First-principles data

Task: estimate the r²SCAN+rVV10 result for one Ar atom in amorphous SiO2 network (at one cell's bottleneck, in a ring of 7 Si and 7 O atoms, centred 2.08 Å from the nearest atom of the undisturbed glass, closest contact Ar to O 2.70 Å, at the transition state) (remark: a learned potential made the glass).
Answer: highest harmonic frequency from the guest-only partial Hessian 240 1/cm and harmonic wavenumber ν̃ of the 2nd highest guest mode in a rigid glass matrix 170 1/cm